Crystal & Symmetry & Method & Remark & Calculated E$_{onset}$ − E$_{g}$ [eV] & Direct absorption edge (α = 10 μm⁻¹) [eV] & 589 nm absorption coefficient due to k-conserving transitions [per μm] & Ideal PCE at 0.5 μm absorber thickness (direct transitions only) [%] \\
\hline
Cs2 H2 Pd1 & Pnnm & r2SCAN+rVV10 shifted to the HSE06 gap & - & 0.19 & 2.70 & 0.00 & 12.6 \\
Ba2 O6 Pr1 Ru1 & C2/m & r2SCAN shifted to the HSE06 gap & 4f levels left out & 0.61 & 3.10 & 0.00 & 5.1 \\
Al1 O6 Ti1 V2 & R3 & r2SCAN+U shifted to the HSE06 gap & - & 0.03 & 1.52 & 38 & 32.5 \\
Hf1 Li3 S8 Y3 & R-3m & r2SCAN shifted to the HSE06 gap & - & 0.60 & 3.74 & 0.00 & 3.3 \\
Cu1 Ge1 In1 Se4 & I-4 & r2SCAN+rVV10 shifted to the HSE06 gap & - & 0.03 & 2.49 & 4.3 & 26.6 \\
Ir1 O4 Y1 & P2$_{1}$/c & r2SCAN shifted to the HSE06 gap & - & 0.11 & 1.47 & 52 & 29.3 \\
Be2 Bi1 Br8 Cs1 & R-3 & r2SCAN shifted to the HSE06 gap + spin-orbit coupling & - & 0.06 & 2.77 & 0.00 & 10.3 \\
K2 Sb1 Te4 Tm1 & P2/m & r2SCAN+rVV10 shifted to the HSE06 gap & 4f levels left out & 0.16 & 2.26 & 2.0 & 22.6 \\